GGA-PBEsol predicts that Tc2CuIn8 intermetallic (P4/mmm) has an ω_ln of 12.1 meV, a clean-limit London penetration depth of 78 nm, a clean-limit coherence length of 425 nm, a relative spread of the superconducting gap Δ_k across the Fermi surface of 131 % and an electron–phonon coupling constant times mean square phonon energy of 112 meV².
GGA-PBEsol predicts that Y6Al2N (yttrium aluminum nitride) (Fm-3m) has an ω_ln of 18.5 meV, a clean-limit London penetration depth of 91 nm, a clean-limit coherence length of 991 nm and an electron–phonon coupling constant times mean square phonon energy of 273 meV².
GGA-PBEsol predicts that PdZnAs (palladium zinc arsenide) (F-43m) has an ω_ln of 5.9 meV, a clean-limit London penetration depth of 45 nm, a clean-limit coherence length of 108 nm, a relative spread of the superconducting gap Δ_k across the Fermi surface of 18 % and an electron–phonon coupling constant times mean square phonon energy of 117 meV².
r2SCAN meta-GGA gives MoRe intermetallic (P42/mmc) an ω_ln of 14.8 meV, a λ_L (clean limit, r2SCAN) of 56 nm, a clean-limit coherence length (r2SCAN) of 13 nm, a relative width of the superconducting gap distribution on the Fermi surface (r2SCAN functional) of 26 % and a λ⟨ω²⟩ (r2SCAN) of 408 meV².
r2SCAN meta-GGA predicts that Ru2BeSi (ruthenium beryllium silicide) (Fm-3m) (spin-orbit: if heavy) has an ω_ln of 22.3 meV, a London magnetic penetration depth of the defect-free crystal (r2SCAN plus any SOC correction) of 29 nm, a ξ_clean (r²SCAN, incl. spin-orbit coupling correction, if any) of 721 nm, a superconducting gap variation across the Fermi surface (r2SCAN, SOC-corrected where applicable) of 72 % and a product λ⟨ω²⟩ of EPC constant and mean square phonon frequency in r2SCAN, with any SOC correction of 324 meV².
GGA-PBEsol predicts that Sc3ZrNb2N6 (Cmcm) has an ω_ln of 39.3 meV, a clean-limit London penetration depth of 78 nm, a clean-limit coherence length of 324 nm, a relative spread of the superconducting gap Δ_k across the Fermi surface of 41 % and an electron–phonon coupling constant times mean square phonon energy of 930 meV².
r2SCAN meta-GGA predicts that LiSi3B2 (Cm) (spin-orbit: if heavy) has an ω_ln of 28.8 meV, a London magnetic penetration depth of the defect-free crystal (r2SCAN plus any SOC correction) of 68 nm, a ξ_clean (r²SCAN, incl. spin-orbit coupling correction, if any) of 41 nm, a superconducting gap variation across the Fermi surface (r2SCAN, SOC-corrected where applicable) of 40 % and a product λ⟨ω²⟩ of EPC constant and mean square phonon frequency in r2SCAN, with any SOC correction of 1347 meV².
r2SCAN meta-GGA predicts that La4As3 (lanthanum arsenide) (I4/mmm) has an ω_ln of 9.6 meV, a λ_L (clean limit, r2SCAN) of 95 nm, a clean-limit coherence length (r2SCAN) of 510 nm, a relative width of the superconducting gap distribution on the Fermi surface (r2SCAN functional) of 196 % and a λ⟨ω²⟩ (r2SCAN) of 59 meV².
GGA-PBEsol gives NbTcN (niobium technetium nitride) (P4/nmm) an ω_ln of 23.7 meV, a clean-limit London penetration depth of 46 nm, a clean-limit coherence length of 119 nm, a relative spread of the superconducting gap Δ_k across the Fermi surface of 92 % and an electron–phonon coupling constant times mean square phonon energy of 538 meV².
GGA-PBEsol gives ZrB12 (Fm-3m) an ω_ln of 23.9 meV, a clean-limit London penetration depth of 38 nm, a clean-limit coherence length of 362 nm, a relative spread of the superconducting gap Δ_k across the Fermi surface of 10 % and an electron–phonon coupling constant times mean square phonon energy of 1161 meV².
r2SCAN meta-GGA predicts that Ti2CuBSe2 (P3m1) (spin-orbit: if heavy) has an ω_ln of 24.7 meV and a product λ⟨ω²⟩ of EPC constant and mean square phonon frequency in r2SCAN, with any SOC correction of 407 meV².
r2SCAN meta-GGA predicts that Mg2Nb3AlB12 (P6/mmm) (spin-orbit: if heavy) has an ω_ln of 41.7 meV, a London magnetic penetration depth of the defect-free crystal (r2SCAN plus any SOC correction) of 51 nm, a ξ_clean (r²SCAN, incl. spin-orbit coupling correction, if any) of 308 nm, a superconducting gap variation across the Fermi surface (r2SCAN, SOC-corrected where applicable) of 39 % and a product λ⟨ω²⟩ of EPC constant and mean square phonon frequency in r2SCAN, with any SOC correction of 1378 meV².